Simulation summary

OH-terminated m-HfO2(-111) (terminal OH: 2.3 nm⁻², bridging OH: 2.3 nm⁻²), surface O atom (bonded to 2 Hf, and to Ga of the adsorbate; 0.7 Å below the adsorbate-free surface's top heavy atom) beside the adsorbed product of the step O-H* + GaEt3 → O-GaEt2* + C2H6, adsorbed at a surface density of 0.76 × 10¹⁴ per cm² by r2SCAN+rVV10 (remark: the product may have lower forms) → O-Hf bond length (min) 2.06 angstrom, length of the longest oxygen–hafnium bond 2.08 angstrom, O–Ga bond length to the adsorbate 1.91 angstrom